GeO2 in non-crystalline form, reaction Ge-O + HF → Ge-F + H-O of one molecule with one Ge-O bond, at one 1.76 Å bond picked as typical, with the attacked Ge bonded to O at 1.75, O at 1.76, O at 1.77 and O at 1.77 Å, and the leaving O to 2 Ge at an angle of 126° to the bond, in the product by r2SCAN+rVV10 (remark: a learned potential made the glass; the attacked bond doesn't fully break) -> separation between the Ge under attack and the departing O 2.12 Å, distance between the attacked Ge and the F of the molecule 1.77 Å, d(F_molecule–H_transferred) 2.56 Å, separation between the departing oxygen and the hydrogen being transferred 1.00 Å